Within MACE-MPA-0 (machine-learned potential), ZnGe2O5 in C2/c is found to have a G_Hill of 58.17 GPa, an isotropic Young's modulus in the Voigt–Reuss–Hill (VRH) scheme of 153.7 GPa, a maximum zone-centre vibrational frequency of the computational cell of 802.1 cm-1, a Poisson's ratio (Hill) of 0.321, a polycrystalline P-wave velocity of 6.560 km s⁻¹ and a polycrystalline transverse sound velocity of 3.369 km s⁻¹.